Crystal  System  Functional  Remark  Result
O vacancy near the interface of amorphous Al2O3 on cubic bixbyite In2O3(001)  4.8 Å into the bixbyite In2O3 from interface 2, total charge 0, reaction: the O vacancy + H2 → 2 H on its cations  r²SCAN+rVV10  one path at one site in one model; not checked against measurements  forward barrier 0.63 eV; reverse barrier 1.38 eV; reaction energy (final less initial state) -0.75 eV
unsaturated bond on a Ge atom bonded to three O atoms, close to the interface of GeO2 on Ge(001)  3.7 Å into the amorphous GeO2 from interface 2, total charge 0, reaction: Ge-H + H′2 → Ge-H′ + HH′  RPBE  one path at one site in one model; not checked against measurements  forward barrier 3.32 eV